{"compound": "ThSe₃ (thorium selenide)", "space_group": "P2₁/m, #11", "method": "GW (G₀W₀@r²SCAN)", "computed least direct gap [eV]": 2.56, "quasiparticle weight at valence top": 0.77, "quasiparticle weight at conduction bottom": 0.79, "computed band gap with spin-orbit coupling [eV]": 2.52, "computed least direct gap with spin-orbit coupling [eV]": 2.52}
{"compound": "CdBeTe₂ (cadmium beryllium telluride)", "space_group": "Cm, #8", "method": "r²SCAN+rVV10", "mean Bader charge (Cd) [e]": 0.58, "mean Bader charge (Be) [e]": 1.55, "mean Bader charge (Te) [e]": -1.07}
{"compound": "Mg-Zn-In compound Mg₈ZnIn₂", "space_group": "Immm, #71", "method": "r²SCAN", "unscreened plasma energy of free electrons [eV]": 5.50, "least unscreened plasma energy over polarisations [eV]": 5.29, "lowest plasmon [eV]": 11.29, "plasmonic quality −ε1/ε2 at 633 nm": 0.92, "sunlight absorbed by an opaque piece [%]": 23, "daylight through a 10 nm film [%]": 12}
{"compound": "YInCl₄ (yttrium indium chloride)", "space_group": "C2/c, #15", "method": "r²SCAN+rVV10", "field gradient Vzz (Y) [×10²¹ V/m²]": -5.62, "field gradient's asymmetry (Y)": 0.14, "field gradient Vzz (In) [×10²¹ V/m²]": -4.25, "field gradient's asymmetry (In)": 0.42, "quadrupole coupling size (In) [MHz]": 79.3, "highest NQR line (In) [MHz]": 13.0}
{"compound": "MgH4C4O6", "space_group": "C2/c", "method": "r²SCAN", "electrons per atom (filled shells, H 1s)": 0.5, "band centre from the valence band top (filled shells, H 1s) [eV]": -5.95, "electrons per atom (filled shells, C 2p)": 2.2, "band centre from the valence band top (filled shells, C 2p) [eV]": -5.82, "electrons per atom (filled shells, O 2p)": 4.8, "band centre from the valence band top (filled shells, O 2p) [eV]": -3.60}
{"compound": "Mg1 P4 Si2 Sr1", "space_group": "I4̄, #82", "method": "r²SCAN", "electron mass (in the ab plane) [m_e]": 0.31, "electron mass (along c) [m_e]": 1.5}
{"compound": "ScTi5Rh6", "space_group": "Cmmm", "method": "r²SCAN", "mean Bader basin volume (Sc) [Å³]": 10.1, "mean Bader basin volume (Ti) [Å³]": 9.8, "mean Bader basin volume (Rh) [Å³]": 20.5}
{"compound": "Sr-Pt-Ga compound Sr₃PtGa₃", "space_group": "C2/m, #12", "method": "r²SCAN", "remark": "metallic, and in good metals electrons carry most of the heat", "bulk over shear modulus": 2.30, "longitudinal sound speed [km/s]": 3.37, "transverse sound speed [km/s]": 1.77, "mean sound speed [km/s]": 1.98, "Debye temperature [K]": 195, "minimum lattice thermal conductivity [W/(m K)]": 0.42}
{"compound": "TaOSe", "space_group": "P21/c", "method": "r²SCAN+rVV10", "mean electron mass [m_e]": 0.46}
{"compound": "Ni1 Se2 Te1", "space_group": "P1, #1", "method": "r²SCAN", "states at Fermi level with spin-orbit coupling [per eV per atom]": 0.27}
{"compound": "Rb3Cd2MnBr9", "space_group": "P-3m1", "method": "HSE", "computed least direct gap [eV]": 2.41}
{"compound": "Na2Y2ZrSe6", "space_group": "C2/m", "method": "r²SCAN+rVV10", "hole mass (along b) [m_e]": 0.43, "hole mass (along a) [m_e]": 0.49, "hole mass (normal to the ab plane) [m_e]": 4.8}
{"compound": "Mg-Pt-In compound Mg₃Pt₃In₂", "space_group": "P6₃/mcm, #193", "method": "r²SCAN", "field gradient Vzz (Mg) [×10²¹ V/m²]": -1.81, "field gradient's asymmetry (Mg)": 0.25, "quadrupole coupling size (Mg) [MHz]": 8.72, "highest NQR line (Mg) [MHz]": 2.59, "field gradient Vzz (In) [×10²¹ V/m²]": -0.89, "field gradient's asymmetry (In)": 0.00}
{"compound": "Ti2Rh9Cu", "space_group": "P4/mmm", "method": "r²SCAN", "wavelength (dip in reflectance) [nm]": 560, "reflectance (dip in reflectance) [%]": 67}
{"compound": "Y₃InO (yttrium indium oxide)", "space_group": "P6₃/mmc, #194", "method": "r²SCAN", "elastic constant (C11) [GPa]": 144, "elastic constant (C12) [GPa]": 38.7, "elastic constant (C13) [GPa]": 35.1, "elastic constant (C33) [GPa]": 155, "elastic constant (C44) [GPa]": 37.5}
{"compound": "La-Cu-Zn compound La₃Cu₃Zn", "space_group": "Cmcm, #63", "method": "r²SCAN", "unscreened plasma energy of free electrons [eV]": 2.63, "least unscreened plasma energy over polarisations [eV]": 2.54, "lowest plasmon [eV]": 11.58, "plasmonic quality −ε1/ε2 at 633 nm": 0.67, "sunlight absorbed by an opaque piece [%]": 32, "daylight through a 10 nm film [%]": 28}
{"compound": "BaPd₂BiAs (barium palladium bismuth arsenide)", "space_group": "P2₁/m, #11", "method": "r²SCAN", "colour CIELAB (L*)": 72, "colour CIELAB (a*)": 7, "colour CIELAB (b*)": 18, "colour CIELAB (C*)": 19}
{"compound": "O9 P3 Rh1", "space_group": "P1̄, #2", "method": "r²SCAN shifted to the HSE06 gap", "onset of direct absorption at 1 per μm [eV]": 4.18, "computed onset above band gap [eV]": 0.07, "onset of direct absorption at 10 per μm [eV]": 4.56, "direct absorption at 589 nm [per μm]": 0.00, "efficiency of an ideal solar cell 0.5 μm thick by direct absorption [%]": 0.0}
{"compound": "orthorhombic NaMnO₂", "method": "r²SCAN+U", "quadrupole coupling size (Mn) [MHz]": 22.9, "highest NQR line (Mn) [MHz]": 6.37}
{"compound": "Ni5Rh4", "space_group": "I4/mmm", "method": "r²SCAN", "interband ε2 (0.5 eV)": 133, "interband ε2 (0.75 eV)": 73, "interband ε2 (1 eV)": 55, "interband ε2 (1.25 eV)": 50, "interband ε2 (1.5 eV)": 38, "interband ε2 (2 eV)": 29}
{"compound": "Na3NpPu3S8", "space_group": "R-3m", "method": "r²SCAN+rVV10 shifted to the HSE06 gap", "refractive index at 589 nm (across c)": 2.71, "refractive index at 589 nm (along c)": 2.19}
{"compound": "ZrNi₃P₂ (zirconium nickel phosphide)", "space_group": "C2/m, #12", "method": "r²SCAN", "plasma frequency [eV]": 2.44, "rms Fermi velocity [×10⁵ m/s]": 2.37, "resistivity times mean free path [×10⁻¹⁶ Ω m²]": 21.3, "lowest plasma frequency [eV]": 2.02, "highest plasma frequency [eV]": 2.65, "resistivity times mean free path along best axis [×10⁻¹⁶ Ω m²]": 18.8}
{"compound": "Hf2Pd2Au2InAl", "space_group": "P-4m2", "method": "r²SCAN", "reflectance (450 nm) [%]": 40, "reflectance (550 nm) [%]": 43, "reflectance (633 nm) [%]": 51, "reflectance (650 nm) [%]": 53}
{"compound": "Tl₂CuHgCl₅ (thallium copper mercury chloride)", "space_group": "Cmc2₁, #36", "method": "r²SCAN+rVV10", "energy above hull [meV/atom]": 24, "cohesive energy [eV/atom]": 2.75, "density [g/cm³]": 6.09, "formation energy with spin-orbit coupling [eV/atom]": -0.916}